DD-PBE0 on r2SCAN geometries run on Ca_i in amorphous Si3N4, averaged over cells with only the lowest-energy site of each counted (remark: not checked against measurements; a learned potential made the glass; the guest binds to a flaw of the glass in some cells; a charge between them is left out, as it didn't stay on the guest) finished: (+2/0) CTL above the VBM = 2.35 eV
r2SCAN on r2SCAN+rVV10 geometries run on boron–scandium pair on the aluminum sublattice at the 180-degree (10-10) domain wall in wurtzite-type AlN, zigzag IDB* wall, defect with q = 0 at (0.333, 0.667, 0) + (-0.333, 0.333, -0.5) (non-polar parent cell, fractional), A_wall = 93 Å² per defect, flat-wall switching path (remark: not checked against measurements) finished: overall migration barrier of the domain wall past the defect in the easier direction = 3.243 eV, overall DW propagation barrier across the defect site (harder direction) = 3.390 eV, activation energy for motion of an equal area of pristine domain wall = 3.110 eV
PBEsol on rescaled r2SCAN geometries run on cubic Cu [Fm-3m, cubic], S–S solute pair (both atoms on Cu lattice sites), 108-site supercell, pair separation 3.58 Å, lattice-site separation 3.57 Å, 4 common host neighbors (remark: the same calculation in r2SCAN missed its lab check on indium's pairs in Cu and Ag; the interaction reaches far, so further shells and periodic images may matter) finished: E_bind (> 0 attractive, < 0 repulsive) = 0.113 eV
ωB97X-D3(BJ) run on gaseous MoCl3(NCMe)⁻, quintet, anion of: (acetonitrile)trichloromolybdenum finished: shortest center-to-ligand Mo-Cl distance = 2.392 Å, longest Mo–Cl distance from the central atom to a ligand = 2.440 Å, Mo–N interatomic distance = 2.154 Å, smallest Cl–Mo–Cl bond angle = 95 deg, maximum Cl-Mo-Cl angle = 169 deg, smallest Cl–Mo–N valence angle = 84 deg
TASK on r2SCAN geometries run on ZnO:Nb (P63mc, [Nb] = 1.2×10²¹ cm⁻³, 2.78% of Zn sites), periodic array of neutral dopants, at the undoped r2SCAN lattice, site symmetry m, no spin-orbit coupling (remark: not checked against measurements; another form is close in energy, and other methods may prefer it) finished: mean energy of the second-lowest majority-spin Nb d level in the conduction band (above the valence band edge) = 5.25 eV, bottom of the second-lowest majority-spin Nb d level in the conduction band (above the valence band edge) = 4.78 eV, top of the second-lowest majority-spin Nb d level in the conduction band (above the valence band edge) = 6.13 eV, filling of the second-lowest majority-spin Nb d level in the conduction band = 0.0 %, share on Nb of the second-lowest majority-spin Nb d level in the conduction band = 50 %
r2SCAN+rVV10 run on pristine surface of amorphous InGaZnO4, Si atom (bonded to N and 3 C) of intact adsorbed SiMe3(NMe2), θ = 0.86 nm⁻² (remark: one small patch, and a learned potential made the glass) finished: length of the Si–N bond = 1.83 Å, d_min(Si–C) = 1.86 Å, max. Si-C bond distance = 1.87 Å, height h above the top non-H atom of the adsorbate-free slab = 1.5 Å
HSE06 (relaxed in HSE06) run on interstitial H in a non-crystalline In-Ga-Zn mixed oxide (In:Ga:Zn = 3:2:1 by moles of metal), realization no. 2 of the 174-atom cell, electron chemical potential at the CBM, atomic reference ½H2 (remark: a learned potential made the glass; not checked against measurements) finished: formation energy of the energetically most favourable site, charge +1 = -1.09 eV, E_form at the most stable site (q = -1, hydride only for q = -1) = 0.63 eV
r2SCAN+rVV10 run on otherwise H-covered Si(001)-2×1, reaction H* + Br* → HBr(g) (recombinative desorption) at neighbouring atoms of two dimers in one row (Si-H and Ge-Br), 2.36 nm² cell finished: ZPE contribution to the reaction energy, taken to the separated products = -0.08 eV